DFT results

formula; space group; system; lab value; functional; theoretical Eg (direct) [eV]
Sc2Sr2O5 (010); #12; t_film = 8.2 Å; -; HSE06; 4.251
orthorhombic silver indium selenide (100); -; t_film = 3.7 Å; bulk AgInSe2 (I-42d): band gap = 1.18 eV; PBEsol; 1.671
ordered InP0.25As0.75 (010); #8; t_film = 6.4 Å; -; HSE06; 1.464
Rb5H3Cl2; #12; -; -; HSE06; 4.344